According to r²SCAN, Zr3C2N (space group C2/c) has a modulus of rigidity (G) of 185 GPa, a Young's modulus (Y) of 443 GPa, a Poisson ratio (ν) of 0.20, a theoretical density of 6.77 g/cm3, an incompressibility K of 242 GPa and an A^U of 0.01.